{"formula": "CuS14TlZn12", "sg": "#1", "xc": "r2SCANh", "calculated band gap [eV]": 1.80}